DFT results

GGA-PBEsol run on HfCuGeAs (P4/nmm, no. 129) finished: electron-phonon resistivity at 300 K along the direction of highest conductivity = 11.58 micro-ohm cm, resistivity anisotropy ρ_max/ρ_min = 5.07, resistivity of a square wire of width 8 nm at 300 K = 49.6 micro-ohm cm
r2SCAN meta-GGA run on LaCuSb2 (P4/nmm) finished: electron-phonon resistivity at 300 K along the direction of highest conductivity = 28.97 micro-ohm cm
GGA-PBEsol run on CoBe3Zn2 (R-3m, no. 166) finished: electron-phonon resistivity at 300 K along the direction of highest conductivity = 7.31 micro-ohm cm, resistivity anisotropy ρ_max/ρ_min = 1.56, phonon contribution to the electrical resistivity at 77 K (Ziman formula) = 0.84 micro-ohm cm, temperature coefficient of the phonon-limited resistivity at 300 K = 0.43 % per K, Drude scattering time τ at 300 K = 20.1 fs, DFT-PBEsol intraband plasma frequency = 5.03 eV
GGA-PBEsol run on LiCaAuPb (F-43m) finished: electron-phonon resistivity at 300 K along the direction of highest conductivity = 57.16 micro-ohm cm, resistivity anisotropy ρ_max/ρ_min = 1.00, phonon contribution to the electrical resistivity at 77 K (Ziman formula) = 13.32 micro-ohm cm, temperature coefficient of the phonon-limited resistivity at 300 K = 0.34 % per K, Drude scattering time τ at 300 K = 14.0 fs, DFT-PBEsol intraband plasma frequency = 2.47 eV
r2SCAN meta-GGA run on Sc6N2H7 (P-31m, no. 162) finished: electron-phonon resistivity at 300 K along the direction of highest conductivity = 37.70 micro-ohm cm, resistivity anisotropy ρ_max/ρ_min = 1.50, ρph(77 K) from Ziman's formula with r2SCAN = 3.44 micro-ohm cm, phonon-limited (1/ρ)(dρ/dT) at T = 300 K from r2SCAN = 0.47 % per K, Drude relaxation time at 300 K (r2SCAN) = 19.2 fs, plasma energy ħω_p (r2SCAN) = 2.29 eV
GGA-PBEsol run on Sc4SnN3 (P3m1, no. 156) finished: electron-phonon resistivity at 300 K along the direction of highest conductivity = 11.14 micro-ohm cm, resistivity anisotropy ρ_max/ρ_min = 6.53, resistivity of a square wire of width 8 nm at 300 K = 25.0 micro-ohm cm
GGA-PBEsol run on LiRhPtAl (F-43m, no. 216) finished: electron-phonon resistivity at 300 K along the direction of highest conductivity = 2.90 micro-ohm cm, resistivity anisotropy ρ_max/ρ_min = 1.00, phonon contribution to the electrical resistivity at 77 K (Ziman formula) = 0.41 micro-ohm cm, temperature coefficient of the phonon-limited resistivity at 300 K = 0.38 % per K, Drude scattering time τ at 300 K = 38.4 fs, DFT-PBEsol intraband plasma frequency = 6.63 eV
r2SCAN meta-GGA run on Lu2PBr2 (P-3m1, no. 164) finished: electron-phonon resistivity at 300 K along the direction of highest conductivity = 19.75 micro-ohm cm, resistivity anisotropy ρ_max/ρ_min = 83.44, ρph(77 K) from Ziman's formula with r2SCAN = 5.36 micro-ohm cm, phonon-limited (1/ρ)(dρ/dT) at T = 300 K from r2SCAN = 0.36 % per K, Drude relaxation time at 300 K (r2SCAN) = 13.5 fs, plasma energy ħω_p (r2SCAN) = 3.51 eV
GGA-PBEsol run on Ni3Pd3Si2P (P-62m) finished: electron-phonon resistivity at 300 K along the direction of highest conductivity = 10.08 micro-ohm cm, resistivity anisotropy ρ_max/ρ_min = 1.79, phonon contribution to the electrical resistivity at 77 K (Ziman formula) = 1.97 micro-ohm cm, temperature coefficient of the phonon-limited resistivity at 300 K = 0.36 % per K, Drude scattering time τ at 300 K = 27.2 fs, DFT-PBEsol intraband plasma frequency = 3.90 eV
GGA-PBEsol run on MgPdAg (P4mm, no. 99) finished: electron-phonon resistivity at 300 K along the direction of highest conductivity = 3.28 micro-ohm cm, resistivity anisotropy ρ_max/ρ_min = 1.34, phonon contribution to the electrical resistivity at 77 K (Ziman formula) = 0.72 micro-ohm cm, temperature coefficient of the phonon-limited resistivity at 300 K = 0.36 % per K, Drude scattering time τ at 300 K = 28.1 fs, DFT-PBEsol intraband plasma frequency = 6.64 eV
GGA-PBEsol run on CaMgBi2 (P4/nmm, no. 129) finished: electron-phonon resistivity at 300 K along the direction of highest conductivity = 25.22 micro-ohm cm, resistivity anisotropy ρ_max/ρ_min = 28.91, phonon contribution to the electrical resistivity at 77 K (Ziman formula) = 8.23 micro-ohm cm, temperature coefficient of the phonon-limited resistivity at 300 K = 0.34 % per K, Drude scattering time τ at 300 K = 5.9 fs, DFT-PBEsol intraband plasma frequency = 4.70 eV
r2SCAN meta-GGA run on Mg5InSi (P4/mmm, no. 123) finished: electron-phonon resistivity at 300 K along the direction of highest conductivity = 14.75 micro-ohm cm, resistivity anisotropy ρ_max/ρ_min = 1.18, ρph(77 K) from Ziman's formula with r2SCAN = 2.50 micro-ohm cm, phonon-limited (1/ρ)(dρ/dT) at T = 300 K from r2SCAN = 0.364 % per K, Drude relaxation time at 300 K (r2SCAN) = 12.6 fs, plasma energy ħω_p (r2SCAN) = 5.00 eV
GGA-PBEsol run on Nb2PN (P6_3/mmc, no. 194) finished: electron-phonon resistivity at 300 K along the direction of highest conductivity = 57.24 micro-ohm cm, resistivity anisotropy ρ_max/ρ_min = 1.25, phonon contribution to the electrical resistivity at 77 K (Ziman formula) = 9.67 micro-ohm cm, temperature coefficient of the phonon-limited resistivity at 300 K = 0.37 % per K, Drude scattering time τ at 300 K = 2.8 fs, DFT-PBEsol intraband plasma frequency = 5.37 eV
GGA-PBEsol run on MgRh3Al2 (P-3m1, no. 164) finished: electron-phonon resistivity at 300 K along the direction of highest conductivity = 2.75 micro-ohm cm, resistivity anisotropy ρ_max/ρ_min = 1.39, resistivity of a square wire of width 8 nm at 300 K = 18.7 micro-ohm cm
GGA-PBEsol run on Ca2MgCu2 (Immm) finished: electron-phonon resistivity at 300 K along the direction of highest conductivity = 9.42 micro-ohm cm, resistivity anisotropy ρ_max/ρ_min = 1.79, resistivity of a square wire of width 8 nm at 300 K = 19.8 micro-ohm cm
GGA-PBEsol run on BaFe2Al6Si3 (P6/mmm, no. 191) finished: electron-phonon resistivity at 300 K along the direction of highest conductivity = 31.35 micro-ohm cm, resistivity anisotropy ρ_max/ρ_min = 1.50, phonon contribution to the electrical resistivity at 77 K (Ziman formula) = 4.59 micro-ohm cm, temperature coefficient of the phonon-limited resistivity at 300 K = 0.39 % per K, Drude scattering time τ at 300 K = 24.2 fs, DFT-PBEsol intraband plasma frequency = 2.24 eV